{"compound": "bare Cu(111) versus amorphous HfO2 with 6.7 OH per nm²", "system": "initial uptake of tetrakis(tert-butoxo)hafnium after the inhibitor (dimethylamino)trimethylsilane (100 Pa; a layer with a one-molecule gap in each cell wherever it stays), precursor at 10 Pa", "method": "transition-state theory on r²SCAN+rVV10 (no better than guessing on published processes)", "remark": "this method missed its lab check on sticking probabilities; first steps on ideal surfaces, not a film's selectivity; one patch of a glass that a learned potential made; this approach missed its lab check on selectivity; uptake on HfO2 is rough", "log10[uptake rate on Cu(111) / uptake rate on HfO2] at 150 °C": 14.3, "log10[uptake rate on Cu(111) / uptake rate on HfO2] at 250 °C": 12.6}